DFT results

Formula  Theory  Remark  Result
a-Ge25Sb14Te6Se55  r2SCAN+rVV10  a learned potential made the glass  harmonic heat capacity (500 K) 0.284 J/(g K); harmonic heat capacity (600 K) 0.286 J/(g K)
a-Si70C13N5H12 (at.%, 2.350 g/cc)  r2SCAN+rVV10  a learned potential made the glass  harmonic heat capacity (500 K) 0.943 J/(g K); harmonic heat capacity (600 K) 0.986 J/(g K)
amorphous Hf90Al5Si5 oxynitride with 50% N  r2SCAN+rVV10  a learned potential made the glass  harmonic heat capacity (500 K) 0.304 J/(g K); harmonic heat capacity (600 K) 0.315 J/(g K)
amorphous 65ZrO2·19BaO·16TiO2  r2SCAN+rVV10  a learned potential made the glass  harmonic heat capacity (100 K) 0.186 J/(g K); harmonic heat capacity (150 K) 0.280 J/(g K); harmonic heat capacity (200 K) 0.353 J/(g K); harmonic heat capacity (250 K) 0.405 J/(g K); harmonic heat capacity (300 K) 0.443 J/(g K); harmonic heat capacity (400 K) 0.491 J/(g K)
amorphous 70Ta2O5·30La2O3  r2SCAN+rVV10  a learned potential made the glass  harmonic heat capacity (100 K) 0.136 J/(g K); harmonic heat capacity (150 K) 0.194 J/(g K); harmonic heat capacity (200 K) 0.239 J/(g K); harmonic heat capacity (250 K) 0.273 J/(g K); harmonic heat capacity (300 K) 0.297 J/(g K); harmonic heat capacity (400 K) 0.330 J/(g K)
a-Ga17Sb37Te40Se6  r2SCAN+rVV10  a learned potential made the glass  harmonic heat capacity (500 K) 0.219 J/(g K); harmonic heat capacity (600 K) 0.220 J/(g K)
a-(In2O3)0.418(ZnO)0.582  r2SCAN+rVV10  a learned potential made the glass  harmonic heat capacity (100 K) 0.188 J/(g K); harmonic heat capacity (150 K) 0.268 J/(g K); harmonic heat capacity (200 K) 0.327 J/(g K); harmonic heat capacity (250 K) 0.370 J/(g K); harmonic heat capacity (300 K) 0.399 J/(g K); harmonic heat capacity (400 K) 0.436 J/(g K)
amorphous 39.7HfO2·32.1SiO2·14.1Al2O3·14.1Y2O3  r2SCAN+rVV10  a learned potential made the glass  harmonic heat capacity (100 K) 0.161 J/(g K); harmonic heat capacity (150 K) 0.248 J/(g K); harmonic heat capacity (200 K) 0.318 J/(g K); harmonic heat capacity (250 K) 0.373 J/(g K); harmonic heat capacity (300 K) 0.416 J/(g K); harmonic heat capacity (400 K) 0.474 J/(g K)
amorphous 36.7TiO2·31.1PbO·11.1Nb2O5·21.1SiO2  r2SCAN+rVV10  a learned potential made the glass; the cells have voids  harmonic heat capacity (100 K) 0.183 J/(g K); harmonic heat capacity (150 K) 0.262 J/(g K); harmonic heat capacity (200 K) 0.323 J/(g K); harmonic heat capacity (250 K) 0.370 J/(g K); harmonic heat capacity (300 K) 0.406 J/(g K); harmonic heat capacity (400 K) 0.454 J/(g K)
a-(Nb2O5)0.613(TiO2)0.387  r2SCAN+rVV10  a learned potential made the glass  harmonic heat capacity (500 K) 0.617 J/(g K); harmonic heat capacity (600 K) 0.640 J/(g K)
amorphous In57Al30Zr13 oxide  r2SCAN+rVV10  a learned potential made the glass  harmonic heat capacity (100 K) 0.177 J/(g K); harmonic heat capacity (150 K) 0.267 J/(g K); harmonic heat capacity (200 K) 0.339 J/(g K); harmonic heat capacity (250 K) 0.393 J/(g K); harmonic heat capacity (300 K) 0.433 J/(g K); harmonic heat capacity (400 K) 0.485 J/(g K)
a-Ge18Sb34Te23Se25  r2SCAN+rVV10  a learned potential made the glass  harmonic heat capacity (100 K) 0.189 J/(g K); harmonic heat capacity (150 K) 0.214 J/(g K); harmonic heat capacity (200 K) 0.225 J/(g K); harmonic heat capacity (250 K) 0.230 J/(g K); harmonic heat capacity (300 K) 0.233 J/(g K); harmonic heat capacity (400 K) 0.237 J/(g K)
amorphous Fe50Co36B14  r²SCAN  a learned potential made the glass  harmonic heat capacity (100 K) 0.233 J/(g K); harmonic heat capacity (150 K) 0.326 J/(g K); harmonic heat capacity (200 K) 0.380 J/(g K); harmonic heat capacity (250 K) 0.412 J/(g K); harmonic heat capacity (300 K) 0.433 J/(g K); harmonic heat capacity (400 K) 0.456 J/(g K)
a-Si53B34H13 (at.%, 2.191 g/cc)  r2SCAN+rVV10  a learned potential made the glass  harmonic heat capacity (500 K) 1.07 J/(g K); harmonic heat capacity (600 K) 1.13 J/(g K)
a-Si0.66B0.27Ba0.07O1.328N0.311  r2SCAN+rVV10  a learned potential made the glass  harmonic heat capacity (500 K) 0.889 J/(g K); harmonic heat capacity (600 K) 0.953 J/(g K)
amorphous As11Ge11Se78  r2SCAN+rVV10  a learned potential made the glass  harmonic heat capacity (100 K) 0.223 J/(g K); harmonic heat capacity (150 K) 0.265 J/(g K); harmonic heat capacity (200 K) 0.286 J/(g K); harmonic heat capacity (250 K) 0.297 J/(g K); harmonic heat capacity (300 K) 0.304 J/(g K); harmonic heat capacity (400 K) 0.311 J/(g K)
amorphous 54.5SnO2·21.2In2O3·17ZrO2·7.3GeO2  r2SCAN+rVV10  a learned potential made the glass  harmonic heat capacity (100 K) 0.163 J/(g K); harmonic heat capacity (150 K) 0.243 J/(g K); harmonic heat capacity (200 K) 0.305 J/(g K); harmonic heat capacity (250 K) 0.351 J/(g K); harmonic heat capacity (300 K) 0.384 J/(g K); harmonic heat capacity (400 K) 0.427 J/(g K)
amorphous 58.8ZrO2·17.6Bi2O3·23.5TiO2  r2SCAN+rVV10  a learned potential made the glass  harmonic heat capacity (500 K) 0.434 J/(g K); harmonic heat capacity (600 K) 0.447 J/(g K)
amorphous C65B28H7 at 3.063 g/cm³  r2SCAN+rVV10  a learned potential made the glass; the glass is under strong stress  harmonic heat capacity (500 K) 1.35 J/(g K); harmonic heat capacity (600 K) 1.55 J/(g K)
Ta38Ti37Ni25 metallic glass  r²SCAN  a learned potential made the glass  harmonic heat capacity (500 K) 0.241 J/(g K); harmonic heat capacity (600 K) 0.243 J/(g K)
a-C73H27 (at.%, 2.521 g/cc)  r2SCAN+rVV10  a learned potential made the glass; the glass is under strong stress  harmonic heat capacity (500 K) 1.42 J/(g K); harmonic heat capacity (600 K) 1.65 J/(g K)
a-(Ga2O3)0.387(In2O3)0.294(SnO2)0.319  r2SCAN+rVV10  a learned potential made the glass  harmonic heat capacity (100 K) 0.176 J/(g K); harmonic heat capacity (150 K) 0.259 J/(g K); harmonic heat capacity (200 K) 0.324 J/(g K); harmonic heat capacity (250 K) 0.373 J/(g K); harmonic heat capacity (300 K) 0.409 J/(g K); harmonic heat capacity (400 K) 0.455 J/(g K)
amorphous Fe68Zr20P12  r²SCAN  a learned potential made the glass  harmonic heat capacity (100 K) 0.233 J/(g K); harmonic heat capacity (150 K) 0.310 J/(g K); harmonic heat capacity (200 K) 0.349 J/(g K); harmonic heat capacity (250 K) 0.370 J/(g K); harmonic heat capacity (300 K) 0.383 J/(g K); harmonic heat capacity (400 K) 0.397 J/(g K)
amorphous 62.3TiO2·28.4HfO2·9.3Ta2O5  r2SCAN+rVV10  a learned potential made the glass  harmonic heat capacity (100 K) 0.157 J/(g K); harmonic heat capacity (150 K) 0.245 J/(g K); harmonic heat capacity (200 K) 0.317 J/(g K); harmonic heat capacity (250 K) 0.370 J/(g K); harmonic heat capacity (300 K) 0.410 J/(g K); harmonic heat capacity (400 K) 0.462 J/(g K)
a-Ge25As15Te60  r2SCAN+rVV10  a learned potential made the glass  harmonic heat capacity (500 K) 0.233 J/(g K); harmonic heat capacity (600 K) 0.233 J/(g K)
a-(SiO2)0.77(TiO2)0.23  r2SCAN+rVV10  a learned potential made the glass  harmonic heat capacity (500 K) 0.924 J/(g K); harmonic heat capacity (600 K) 0.981 J/(g K)
a-(Ta2O5)0.95(Al2O3)0.05  r2SCAN+rVV10  a learned potential made the glass  harmonic heat capacity (100 K) 0.129 J/(g K); harmonic heat capacity (150 K) 0.189 J/(g K); harmonic heat capacity (200 K) 0.235 J/(g K); harmonic heat capacity (250 K) 0.271 J/(g K); harmonic heat capacity (300 K) 0.298 J/(g K); harmonic heat capacity (400 K) 0.333 J/(g K)
amorphous Co89B11  r²SCAN  a learned potential made the glass; some cells are partly ordered  harmonic heat capacity (100 K) 0.229 J/(g K); harmonic heat capacity (150 K) 0.317 J/(g K); harmonic heat capacity (200 K) 0.366 J/(g K); harmonic heat capacity (250 K) 0.395 J/(g K); harmonic heat capacity (300 K) 0.414 J/(g K); harmonic heat capacity (400 K) 0.434 J/(g K)
amorphous Si35Al26Mg23B16 oxynitride with 47% N  r2SCAN+rVV10  a learned potential made the glass  harmonic heat capacity (500 K) 1.04 J/(g K); harmonic heat capacity (600 K) 1.10 J/(g K)
a-Zr63N37  r²SCAN  a learned potential made the glass; some cells are partly ordered  harmonic heat capacity (100 K) 0.170 J/(g K); harmonic heat capacity (150 K) 0.240 J/(g K); harmonic heat capacity (200 K) 0.286 J/(g K); harmonic heat capacity (250 K) 0.316 J/(g K); harmonic heat capacity (300 K) 0.336 J/(g K); harmonic heat capacity (400 K) 0.360 J/(g K)
Mo64Nb36 metallic glass  r²SCAN  a learned potential made the glass  harmonic heat capacity (500 K) 0.258 J/(g K); harmonic heat capacity (600 K) 0.259 J/(g K)
a-Hf0.51Zr0.29Lu0.12Si0.08O1.203N0.491  r2SCAN+rVV10  a learned potential made the glass  harmonic heat capacity (100 K) 0.128 J/(g K); harmonic heat capacity (150 K) 0.189 J/(g K); harmonic heat capacity (200 K) 0.238 J/(g K); harmonic heat capacity (250 K) 0.275 J/(g K); harmonic heat capacity (300 K) 0.302 J/(g K); harmonic heat capacity (400 K) 0.337 J/(g K)